Task: estimate the r²SCAN+rVV10 result for Al2S3 [Cmc21].
Answer: electron mass (along c) 0.42 m_e, electron mass (along a) 0.66 m_e and electron mass (along b) 0.78 m_e

Task: estimate the r²SCAN result for the Rh-Pt-Cu compound RhPt7Cu4 [P-3m1, #164].
Answer: states at Fermi level with spin-orbit coupling 0.87 per eV per atom and cohesive energy with spin-orbit coupling 4.85 eV/atom

Task: estimate the HSE06 result for potassium cerium plutonium selenide (K2Ce2PuSe6) [C2/m, #12].
Answer: calculated least direct gap 1.26 eV

Task: estimate the r²SCAN+rVV10 result for NbVSe4 [P-6m2].
Answer: electrons per atom (filled shells, Nb 4d) 4.1, electrons per atom (filled shells, V 3d) 3.8, band centre from the Fermi level (filled shells, V 3d) -2.27 eV, electrons per atom (filled shells, Se 4p) 4.3 and band centre from the Fermi level (filled shells, Se 4p) -3.04 eV

Task: estimate the r²SCAN result for the Ca-La-Al compound CaLaAl [P63/mmc, #194].
Answer: shear modulus 28.6 GPa, Young's modulus 69.2 GPa, Poisson ratio 0.21, density 3.77 g/cm³, hydrostatic bulk modulus 39.5 GPa and universal anisotropy index 0.15

Q: What does HSE06 give for GeSb2Se4 [R3m, #160]?
A: The calculated least direct gap is 0.32 eV, the calculated band gap with spin-orbit coupling is 0.08 eV and the calculated least direct gap with spin-orbit coupling is 0.08 eV.

Q: What does r²SCAN give for BaCu(SeO3)2 [P21/c, #14]?
A: The site moments (Cu) is 0.67 μB.

Task: estimate the r²SCAN result for Nb7S8 [P3m1].
Answer: nearest neighbours (Nb–S) 2.48 Å

Task: estimate the r²SCAN result for Ta2Se [C2/m].
Answer: shear modulus 69.3 GPa, Young's modulus 179 GPa, Poisson ratio 0.29, density 13.2 g/cm³, hydrostatic bulk modulus 143 GPa and universal anisotropy index 0.14

Task: estimate the r²SCAN result for Na2CdPb [F-43m].
Answer: electrons per atom (filled shells, Cd 4d) 10, band centre from the Fermi level (filled shells, Cd 4d) -9.40 eV, electrons per atom (filled shells, Pb 6s) 1.8, band centre from the Fermi level (filled shells, Pb 6s) -8.88 eV, electrons per atom (filled shells, Pb 6p) 3.9 and band centre from the Fermi level (filled shells, Pb 6p) -2.14 eV

Task: estimate the r²SCAN result for calcium nickel germanide (Ca3NiGe3) [C2/m, #12].
Answer: colour CIELAB (L*) 71, colour CIELAB (a*) 0.00, colour CIELAB (b*) -2 and colour CIELAB (C*) 2

Q: What does r²SCAN+rVV10 give for K4AsBr [I41/amd]?
A: The distance to the next valence band is 0.00 eV.

Q: What does r²SCAN+rVV10 give for rubidium thallium hafnium bromide (RbTlHfBr6) [P-31c, #163]?
A: The quadrupole coupling size (Br) is 107 MHz and the highest NQR line (Br) is 55.8 MHz.

Task: estimate the r²SCAN shifted to the HSE06 gap result for PbZn2(BO3)2 [Pccn, #56].
Answer: onset of direct absorption at 1 per μm 5.64 eV, calculated onset above band gap 0.57 eV, onset of direct absorption at 10 per μm 5.89 eV, direct absorption at 589 nm 0.00 per μm and efficiency of an ideal solar cell 0.5 μm thick by direct absorption 0.0 %

Q: What does r²SCAN give for magnesium copper germanide (MgCu6Ge2) [P4/mmm, #123]?
A: The interband ε2 (3 eV) is 14 and the interband ε2 (5 eV) is 6.6.

Q: What does r²SCAN give for the Mg-Ag-Al compound MgAg8Al2 [C2/m, #12]?
A: The mean interband ε2 from 800 to 2500 nm is 34.